{"formula": "HfO2", "sg": "Pca21", "case": "Ti on Hf's site next to Zr on Hf's site, charge +1, spin 1/2, about C1 symmetry, nucleus: Hf with 7 O at 2.09 to 2.23 Å, 2.14 Å from the atom with the most spin", "xc": "PBEsol on HSE06 geometries", "remark": "a lower, rearranged state exists; the electron may be partly the host's own", "net spin on the atom (in its Voronoi cell) [electrons]": -0.007}
{"formula": "4H-SiC", "sg": "P63mc", "case": "B on Si's site next to Mg on Si's site, 4H polytype, charge +1, spin 1, on the quasi-cubic site of Si and the quasi-cubic site of Si, about C1 symmetry, nucleus: Si with 4 C at 1.85 to 1.88 Å, 1.85 Å from the atom with the most spin", "xc": "PBEsol on HSE06 geometries", "net spin on the atom (in its Voronoi cell) [electrons]": 0.004}
{"formula": "c-Si", "case": "S–N complex (S_Si–N_i), charge 0, spin 1/2, about Cs symmetry, nucleus: Si with 4 Si at 2.36 to 2.37 Å, 3.8 Å from the atom with the most spin, mean of 2 alike", "xc": "DFT-HSE06", "remark": "the cell is far too small for this state", "net spin on the atom (in its Voronoi cell) [electrons]": 0.015, "net s spin on the atom (in its PAW sphere) [electrons]": 0.002, "net p spin on the atom (in its PAW sphere) [electrons]": 0.002, "net d spin on the atom (in its PAW sphere) [electrons]": 0.001}